With the Boltzmann equation for a metal (on r²SCAN's electron-phonon coupling, with PBEsol's spin-orbit correction), we obtain for La2BiTe (R-3m) (spin-orbit: if heavy) a phonon-limited resistivity at 300 K of 27.70 μΩ cm, a phonon-limited resistivity at 300 K along the best direction in r2SCAN, with any correction for spin-orbit coupling of 25.39 μΩ cm, a ratio of the highest to the lowest resistivity by direction in r2SCAN, with any correction for spin-orbit coupling of 1.14, a mean free path of electrons at 300 K in r2SCAN, with any correction for spin-orbit coupling of 8.4 nm, a Drude lifetime of the electrons at 300 K in r2SCAN, with any correction for spin-orbit coupling of 13.3 fs and a resistivity at 300 K of a square wire 8 nm wide in r2SCAN, with any correction for spin-orbit coupling of 55.2 μΩ cm. Calculations on hafnium ditelluride (R-3m) with r²SCAN+D4 yield a formation energy of -0.98 eV/atom. Calculations on a NbZn2(20-23) slab (P6_3/mmc) with r²SCAN yield a surface energy of 2.21 J/m2. Calculations on δ-AuSn (P63/mmc) with r²SCAN, with independent particles yield a film's extinction coefficient k at 193 nm of 1.75 and a film's refractive index n at 193 nm of 0.95. Calculations on Ba2CeMnO6 (Fm-3m) with r²SCAN yield a magnetisation of 0.00 T. With r²SCAN, we obtain for a TaBeB(103) slab (I4_1md) a surface energy of 3.67 J/m2. With Meep, on r²SCAN, we obtain for Li5Ag4Sb3 (P31m) (gap: HSE06, wavelength: 365, period: 100, width: 30, height: 150) a wire-grid extinction ratio at 365 nm of 40.1 dB and a wire-grid transmittance at 365 nm of 64 %. With HSE, we obtain for Ba2AuAs (Fm-3m) (temperature: 300) a lattice thermal conductivity in its best direction at 300 K by the Boltzmann equation in HSE06 of 0.92 W/(m K), a mean lattice thermal conductivity with one isotope of each element at 300 K by the Boltzmann equation in HSE06 of 0.92 W/(m K), a share of the heat-carrying phonons' scattering that is by four-phonon collisions at 300 K by the Boltzmann equation in HSE06 of 14.8 %, a free path beyond which half of the heat is carried at 300 K by the Boltzmann equation in HSE06 of 3.7 nm, a lattice thermal conductivity along a at 300 K by the Boltzmann equation in HSE06 of 0.92 W/(m K) and a lattice thermal conductivity along b at 300 K by the Boltzmann equation in HSE06 of 0.92 W/(m K).